DFT results

formula; system; functional; remark; result
otherwise H-covered Si(001)-2×1 with rebonded SB steps; reaction GeH4(g) → GeH3* + H* (dissociative adsorption) at the two atoms of the upper terrace's last dimer (bare Si and bare Si), 4.73 nm² cell; transition-state theory on HSE06-D3(BJ)//r2SCAN+rVV10; r2SCAN+rVV10 missed its lab check on barriers; log10 of the rate constant in s⁻¹ from the adsorbed state at 800 °C 10.9
H-terminated Si0.5Ge0.5(100)-(2×1) with one H per dimer atom; reaction Si-H* + TiCl4 → Si-TiCl3* + HCl (ligand exchange on a hydrogen-ended surface), 1.22 nm² slab cell; transition-state theory on rev-vdW-DF2//r2SCAN+rVV10; "not checked against measurements; one random arrangement of the alloy"; "log10 of the rate constant in s⁻¹ from the adsorbed state at 300 °C 0.5; log10 of the rate constant in s⁻¹ from the adsorbed state at 400 °C 2.3"
α-cristobalite SiO2(101) with 4.9 single silanols per nm²; "reaction O-MoCl4* + iPrOH → O-MoCl3(OiPr)* + HCl (co-reactant's ligand exchange; following O-H* + MoCl5 → O-MoCl4* + HCl; the grafted Mo is bonded to one O of the surface), 1.63 nm² cell"; transition-state theory on HSE06-D3(BJ)//r2SCAN+rVV10 with a CCSD(T) cluster correction; "r2SCAN+rVV10 missed its lab check on barriers; the products lie above the transition state"; "log10 of the rate constant in s⁻¹ from the adsorbed state at 100 °C 1.8; log10 of the rate constant in s⁻¹ from the adsorbed state at 200 °C 4.0; log10 of the rate constant in s⁻¹ from the adsorbed state at 300 °C 5.5; log10 of the rate constant in s⁻¹ from the adsorbed state at 400 °C 6.5"